Computed values

We ran PBEsol on SnGe (space group Pmna) (+2% uniaxial strain along [010]) (remark: without LO-TO splitting) and found that its highest-frequency Γ mode without LO–TO splitting is 257 1/cm.

When RuLa2Ge (space group Amm2) is calculated with PET-OMat-S (machine-learned potential) (remark: without LO-TO splitting), the highest-frequency Γ mode without LO–TO splitting is 180 1/cm.

We ran PET-OMat-S (machine-learned potential) on Sr3SSe2 (space group Immm) (remark: without LO-TO splitting) and found that its highest-frequency Γ mode without LO–TO splitting is 194 1/cm.

When SrCa3Pt4Ga2 (space group C2) is calculated with WC (remark: doubtful: it includes the strain energy of another functional's geometry), the formation enthalpy is -0.90 eV per atom.

When Ag2SiS3 (space group Cc) is calculated with PBEsol, the softest optical mode frequency at q = 0 (negative if unstable) is 26.90 1/cm.

We ran AM05 on ZrMgN2 (space group I41/amd) (-2% biaxial strain in the (001) plane) and found that its strain energy E_s is 13.74 meV/atom and its average in-plane stress (tensile positive) is -9.934 GPa.

When Sn2AgPd2 (space group P3m1) is calculated with PBEsol, the density of states N(E) averaged over approximately E_F ± 0.2 eV is 0.325 states/eV per atom, the G_VRH is 34.08 GPa, the Hill Young's modulus E_H is 93.27 GPa, the elastic stiffness c11 is 169.9 GPa, the elastic stiffness c12 is 105.1 GPa and the elastic stiffness c13 is 80.84 GPa.

When Ti2BP (space group P63/mmc) is calculated with r2SCAN, the density of states N(E) averaged over approximately E_F ± 0.2 eV is 0.297 states/eV per atom.

When Al5GaN4P2 (space group P3m1) is calculated with r2SCAN (remark: without LO-TO splitting), the highest-frequency Γ mode without LO–TO splitting is 755 1/cm.

We ran HSE06 on NiIn2 (space group Fm-3m) (remark: doubtful) and found that its density of states N(E) averaged over approximately E_F ± 0.4 eV is 0.318 states/eV per atom.

We ran PBEsol on CuO (space group P42/mmc) (+4.5% biaxial strain in the (100) plane, other dimensions held) and found that its softest optical mode frequency at q = 0 (negative if unstable) is 170.4 1/cm.

When Sn3NbS2Se3 (space group P3m1) is calculated with HSE06, the density of states N(E) averaged over approximately E_F ± 0.2 eV is 0.189 states/eV per atom.

We ran PBEsol+D3(BJ) on IrSr2H5 (space group I4mm) and found that its K_0 is 51 GPa.

When Ag2LaMg (space group R-3m) is calculated with PBEsol, the softest optical mode frequency at q = 0 (negative if unstable) is 86.77 1/cm, the phonon-induced electrical resistivity parallel to the basal plane at 300 K is 21.40 micro-ohm cm, the ρ_c (phonon-limited, 300 K) is 48.62 micro-ohm cm, the electron-phonon interaction constant lambda is 0.516 and the mean free path of electrons at 300 K is 4.766 nm.

We ran PBEsol on AlPOTeSe2 (space group P1) (remark: without LO-TO splitting) and found that its highest-frequency Γ mode without LO–TO splitting is 923 1/cm.

When TaV4 (space group R-3m) is calculated with r2SCAN+SOC, the volume per atom is 14.2 Å³ per atom.

We ran r2SCAN+D3(BJ) on RhBa4AsBr2 (space group P2/m) and found that its formation enthalpy is -1.58 eV per atom.

When SnCaAs2 (space group I-42d) is calculated with LDA, the computed bandgap energy is 0.79 eV.

When ScAg2F5 (space group Immm) is calculated with HSE06, the computed lowest direct bandgap is 3.602 eV.

When Pb3Sn2S4Se (space group R3m) (+0.8% biaxial strain in the (0001) plane) is calculated with r2SCAN, the a-axis length is 4.236 Å, the ρ is 6.676 g/cm^3, the average distance from each atom to its closest neighbor is 2.961 Å, the d_min(S–first shell) is 2.928 Å, the maximum first-shell S–neighbour separation r_max is 2.997 Å and the lattice strain perpendicular to the (0001) planes is -0.673 %.

We ran rVV10 on Zn3Sn3Te5Se (space group Cm) and found that its volume per atom is 33.0 Å³ per atom.

We ran PBEsol on AlVCl6 (space group R-3) and found that its formation enthalpy is -1.34 eV per atom.

We ran r2SCAN on Na2TeF6 (space group P-31m) (remark: without LO-TO splitting) and found that its highest-frequency Γ mode without LO–TO splitting is 520 1/cm.

When InScN2 (space group Pmmn) (at 6 GPa) is calculated with HSE06+BSE, the n at 589 nm including e–h interaction is 2.955.

When SnBa2S4 (space group Ama2) is calculated with HISS, the electron effective mass m* is 0.48 m₀.

When ScIn2N3 (space group Imm2) is calculated with AM05 (remark: doubtful), the direction-averaged optical dielectric constant is 7.156 and the isotropically averaged refractive index n(λ → ∞) is 2.675.

When SbAs2P9 (space group P1) is calculated with rVV10, the formation enthalpy is 0.09 eV per atom.

When γ-copper(I) iodide (space group F-43m) (at 0.5 GPa) is calculated with PBEsol, the Poisson's ratio (Voigt–Reuss–Hill average) is 0.359, the longitudinal sound velocity v_l (polycrystalline) is 3.514 km/s, the transverse sound velocity v_t of the polycrystalline aggregate is 1.647 km/s and the Debye temperature from elastic constants is 186.6 K. In the lab, CuI (zincblende, F-43m) at ambient pressure shows a longitudinal speed of sound of 2.797 km/s (single crystal, 300 K, Hill average of single-crystal constants, ultrasonic pulse) and a Debye temperature of 181 K.

When Ag2CuTa4 (space group Cmmm) is calculated with HSE06 (remark: without LO-TO splitting), the highest-frequency Γ mode without LO–TO splitting is 307 1/cm.

We ran PET-MAD-S 1.6 (machine-learned potential) on MgRh2ZnGa2 (space group P-3m1) and found that its softest optical mode frequency at q = 0 (negative if unstable) is 93.17 1/cm.

We ran HSE06+D3(BJ) on Hg3Sb2AsP3 (space group Cm) (remark: doubtful: it includes the strain energy of another functional's geometry) and found that its formation energy referenced to the R3m phases of HgAsP and HgSbP is 2.439 meV/atom.

We ran PBEsol on FeCo4Zn3 (space group P4/mmm) and found that its volume per atom is 11.2 Å³ per atom.